First-principles data

| compound | symmetry | case | theory | remark | eigenvalue of A(²⁹Si) closest to zero [MHz] | median-magnitude eigenvalue of A(²⁹Si) [MHz] | ²⁹Si principal hyperfine coupling constant of largest magnitude [MHz] |
|---|---|---|---|---|---|---|---|
| diamond cubic elemental silicon | Fd-3m, No. 227 | nearest-neighbor V<sub>Si</sub>–As<sub>Si</sub> pair, charge 0, spin 1/2, about Cs symmetry, nucleus: Si with 4 Si at 2.36 Å, 3.82 Å from the atom with the most spin | HSE06 | the isotropic part lacks core polarization | -21.8 | -22.7 | -36.9 |